Computed values

Calculations on AlMnNiPd in P4mm, No. 99 with GGA-PBEsol yield a density of states within about 0.2 eV of the Fermi level of 0.541 states/eV per atom, a mean Fermi velocity of 4.866 10⁵ m/s, a spin polarisation near the Fermi level of -28.00 % and a largest spin moment on one atom of 3.690 μB. With GGA-PBE, we obtain for a neutral O interstitial in ordered Sn0.5Ge0.25Si0.25 in R3m, No. 160 (supercell size: 28 atoms) a density of states within about 0.4 eV of the Fermi level of 0.191 states/eV per atom. Calculations on the (010) surface of Ge4MoV in P2_1/m, No. 11 (t_film = 5.2 Å) with PET-OMat-S (machine-learned potential) yield a surface energy of 1.51 J/m2. With GGA-PBEsol, we obtain for a neutral S vacancy (site 3 of 3) in Cd8S7Se in Cmmm (32-atom cell, from the pure elements) a formation energy of 2.11 eV. With GGA-PBEsol, we obtain for the (0001) surface of alpha-quartz SiO2 in P3221 (9.1 Å film) an electron affinity of 4.66 eV. When SiO2 (amorphous) is measured, the electron affinity is 0.9 eV (298 K). Calculations on the (010) surface of Al4PAs2Sb in Cm (6.1 Å film) with GGA-PBEsol yield an ionization potential of 5.30 eV. Calculations on ordered AlAs0.25P0.75 in P-43m, No. 215 with PBE+D3(BJ) yield a hole mass (harmonic mean over directions) of 0.321 m_e, a shear modulus (Hill average) of 46.72 GPa, a Young's modulus (Hill average) of 118.2 GPa, a highest zone-centre vibration of the computed cell of 434.8 cm⁻¹, an energy of mixing from AlP and AlAs in the F-43m structure of 6.562 meV/atom and a Poisson's ratio (Hill average) of 0.265. Calculations on a Fe-for-W substitution in ordered W0.5Mo0.5Se1.5Te0.5 in P3m1, No. 156 (1 out of 4) with rev-vdW-DF2 yield a substitution energy of 1.33 eV. Calculations on NbO4Ti in Cmmm, No. 65 with GGA-PBEsol yield a volume of 11.0 Å³/atom. Calculations on a neutral O interstitial in ordered WS1.5Se0.5 in P3m1, No. 156 (supercell size: 36 atoms) with GGA-PBE yield a theoretical widest gap near the Fermi level of 0.324 eV and a theoretical gap between filled and empty levels of 0.324 eV. With GGA-PBE, we obtain for a (111)-oriented film of nickel diarsenide (thickness ~10 Å, Bi replacing the outermost As atoms) a density of states within about 0.2 eV of the Fermi level of 0.655 states/eV per atom. With GGA-PBEsol, we obtain for AuGaLi in F-43m, No. 216 a volume of 18.1 Å³/atom. With r²SCAN, we obtain for a B-for-Si substitution (next to 4 Si) in C3Si5 in P-43m, No. 215 (1 out of 20) a lattice constant a of 4.589 Å, a mean distance from the doped site to its 4 nearest neighbours of 1.921 Å and a change in volume per atom of -3.510 %. With LAK, we obtain for Hf2N5TiVZr in Imm2, No. 44 (remark: doubtful: it includes the strain energy of another functional's geometry) a formation energy of -1.62 eV/atom. Calculations on ZrSnS2Se2 in Pm with HSE yield a theoretical smallest direct gap of 1.243 eV. Calculations on a nanosheet of ordered As2Se2.5S0.5 with r²SCAN yield an electron affinity of 3.70 eV.